crystal	system	functional	remark	shortest bond length between an C atom of the adsorbate and an Ru atom of the surface [Å]
1,3-dimethylimidazol-2-ylidene adsorbed on Ru(0001), with a full layer of H in fcc hollows	coverage 0.99 per nm², intact	vdW-DF2	at best metastable, as a reacted form is lower in r2SCAN+rVV10	2.11